DFT results

compound; symmetry; functional; V/N [A^3/atom]
Al₅GaSn; No. 123; r2SCAN+SOC; 18.9